[Boltzmann equation in the hybrid HSE06, with Ta's mass set to 31] Li6TaSe4Br3 [R3, #146], temperature: 300, mass of: Ta, mass: 31.0: average lattice thermal conductivity at 300 K from the Boltzmann transport equation (HSE06, mass of one element changed) = 2.83 W/(m K), phonon thermal conductivity κ_ph in the best heat-conducting direction at 300 K from HSE06 Boltzmann transport, with the mass of one atomic species altered = 2.86 W/(m K), lowest directional κ_L at 300 K from the HSE06 phonon Boltzmann transport equation with one element's mass modified = 2.76 W/(m K), lattice thermal conductivity anisotropy ratio κ_max/κ_min at 300 K (BTE, HSE06, one element's mass changed) = 1.04, average isotopically pure lattice thermal conductivity at 300 K (BTE, HSE06, atomic mass of one element changed) = 2.87 W/(m K), average fractional linewidth Γ/ω at T = 300 K from the HSE06 phonon BTE with a fictitious mass for one atomic species = 3.02 %
[Boltzmann equation in the hybrid HSE06, with Mg's mass set to 58.7] MgNiO2 [R-3m, #166], temperature: 300, grain: 20, mass of: Mg, mass: 58.7 (remark: without scattering by spins): average lattice thermal conductivity at 300 K from the Boltzmann transport equation (HSE06, mass of one element changed) = 24.47 W/(m K), phonon thermal conductivity κ_ph in the best heat-conducting direction at 300 K from HSE06 Boltzmann transport, with the mass of one atomic species altered = 24.98 W/(m K), lowest directional κ_L at 300 K from the HSE06 phonon Boltzmann transport equation with one element's mass modified = 24.22 W/(m K), lattice thermal conductivity anisotropy ratio κ_max/κ_min at 300 K (BTE, HSE06, one element's mass changed) = 1.03, average isotopically pure lattice thermal conductivity at 300 K (BTE, HSE06, atomic mass of one element changed) = 25.44 W/(m K), a-axis lattice thermal conductivity at 300 K (BTE, HSE06, atomic mass of one element modified) = 24.22 W/(m K)
[Boltzmann equation in the hybrid HSE06, with Sc's mass set to 88.9] Y3ScO6 [Ia-3], temperature: 300, mass of: Sc, mass: 88.9: average lattice thermal conductivity at 300 K from the Boltzmann transport equation (HSE06, mass of one element changed) = 8.35 W/(m K), phonon thermal conductivity κ_ph in the best heat-conducting direction at 300 K from HSE06 Boltzmann transport, with the mass of one atomic species altered = 8.35 W/(m K), lowest directional κ_L at 300 K from the HSE06 phonon Boltzmann transport equation with one element's mass modified = 8.35 W/(m K), lattice thermal conductivity anisotropy ratio κ_max/κ_min at 300 K (BTE, HSE06, one element's mass changed) = 1.00, average isotopically pure lattice thermal conductivity at 300 K (BTE, HSE06, atomic mass of one element changed) = 8.36 W/(m K), average fractional linewidth Γ/ω at T = 300 K from the HSE06 phonon BTE with a fictitious mass for one atomic species = 1.90 %
[Boltzmann equation in the hybrid HSE06, with Sn's mass set to 47.9] Ga4SnO8 [C2/m, #12], temperature: 300, mass of: Sn, mass: 47.9: average lattice thermal conductivity at 300 K from the Boltzmann transport equation (HSE06, mass of one element changed) = 13.16 W/(m K), phonon thermal conductivity κ_ph in the best heat-conducting direction at 300 K from HSE06 Boltzmann transport, with the mass of one atomic species altered = 19.16 W/(m K), lowest directional κ_L at 300 K from the HSE06 phonon Boltzmann transport equation with one element's mass modified = 8.82 W/(m K), lattice thermal conductivity anisotropy ratio κ_max/κ_min at 300 K (BTE, HSE06, one element's mass changed) = 2.17, average isotopically pure lattice thermal conductivity at 300 K (BTE, HSE06, atomic mass of one element changed) = 13.27 W/(m K), average fractional linewidth Γ/ω at T = 300 K from the HSE06 phonon BTE with a fictitious mass for one atomic species = 1.42 %
[Boltzmann equation in the hybrid HSE06, with Rb's mass set to 39] Rb3Ca2VMo2O12 [C2/c, #15], temperature: 300, mass of: Rb, mass: 39.0: average lattice thermal conductivity at 300 K from the Boltzmann transport equation (HSE06, mass of one element changed) = 0.68 W/(m K), phonon thermal conductivity κ_ph in the best heat-conducting direction at 300 K from HSE06 Boltzmann transport, with the mass of one atomic species altered = 0.75 W/(m K), lowest directional κ_L at 300 K from the HSE06 phonon Boltzmann transport equation with one element's mass modified = 0.63 W/(m K), lattice thermal conductivity anisotropy ratio κ_max/κ_min at 300 K (BTE, HSE06, one element's mass changed) = 1.18, average isotopically pure lattice thermal conductivity at 300 K (BTE, HSE06, atomic mass of one element changed) = 0.68 W/(m K), average fractional linewidth Γ/ω at T = 300 K from the HSE06 phonon BTE with a fictitious mass for one atomic species = 7.70 %
[Boltzmann equation in the hybrid HSE06, with P's mass set to 74.9] zinc-blende GaP [F-43m], temperature: 300, mass of: P, mass: 74.9: average lattice thermal conductivity at 300 K from the Boltzmann transport equation (HSE06, mass of one element changed) = 58.04 W/(m K), phonon thermal conductivity κ_ph in the best heat-conducting direction at 300 K from HSE06 Boltzmann transport, with the mass of one atomic species altered = 58.04 W/(m K), lowest directional κ_L at 300 K from the HSE06 phonon Boltzmann transport equation with one element's mass modified = 58.04 W/(m K), lattice thermal conductivity anisotropy ratio κ_max/κ_min at 300 K (BTE, HSE06, one element's mass changed) = 1.00, average isotopically pure lattice thermal conductivity at 300 K (BTE, HSE06, atomic mass of one element changed) = 60.13 W/(m K), average fractional linewidth Γ/ω at T = 300 K from the HSE06 phonon BTE with a fictitious mass for one atomic species = 0.32 %
[Boltzmann equation in the hybrid HSE06, with Al's mass set to 52] BeAl2S4 [Fd-3m, #227], temperature: 300, mass of: Al, mass: 52.0: average lattice thermal conductivity at 300 K from the Boltzmann transport equation (HSE06, mass of one element changed) = 12.58 W/(m K), phonon thermal conductivity κ_ph in the best heat-conducting direction at 300 K from HSE06 Boltzmann transport, with the mass of one atomic species altered = 12.58 W/(m K), lowest directional κ_L at 300 K from the HSE06 phonon Boltzmann transport equation with one element's mass modified = 12.58 W/(m K), lattice thermal conductivity anisotropy ratio κ_max/κ_min at 300 K (BTE, HSE06, one element's mass changed) = 1.00, average isotopically pure lattice thermal conductivity at 300 K (BTE, HSE06, atomic mass of one element changed) = 12.66 W/(m K), average fractional linewidth Γ/ω at T = 300 K from the HSE06 phonon BTE with a fictitious mass for one atomic species = 0.96 %
[Boltzmann equation in the hybrid HSE06, with B's mass set to 27] β-B2O3 [Cmc21], temperature: 300, mass of: B, mass: 27.0: average lattice thermal conductivity at 300 K from the Boltzmann transport equation (HSE06, mass of one element changed) = 88.83 W/(m K), phonon thermal conductivity κ_ph in the best heat-conducting direction at 300 K from HSE06 Boltzmann transport, with the mass of one atomic species altered = 96.73 W/(m K), lowest directional κ_L at 300 K from the HSE06 phonon Boltzmann transport equation with one element's mass modified = 80.35 W/(m K), lattice thermal conductivity anisotropy ratio κ_max/κ_min at 300 K (BTE, HSE06, one element's mass changed) = 1.20, average isotopically pure lattice thermal conductivity at 300 K (BTE, HSE06, atomic mass of one element changed) = 93.42 W/(m K), average fractional linewidth Γ/ω at T = 300 K from the HSE06 phonon BTE with a fictitious mass for one atomic species = 0.56 %